[r2SCAN+U] ZnCrF5 (C2/c): crystallographic density D_x = 4.15 g/cm³, formation energy ΔE_cp relative to the most competing phases = 48 meV/atom
[r2SCAN meta-GGA] LiSr3Ti5Ta3O21 (Cmc21): crystallographic density D_x = 5.72 g/cm³, formation energy ΔE_cp relative to the most competing phases = 27 meV/atom, E_coh = 6.73 eV atom⁻¹